Computed values

r2SCAN+rVV10 run on one zinc atom on an unsupported 1T-phase ZrS2 monolayer with one sulfur vacancy on the upper side, adatom arriving from the upper side, at its relaxed position (remark: the spin state depends on the k-mesh) finished: m_Hirshfeld(Zn) = 0.00 μ_B, M_tot = 2 μ_B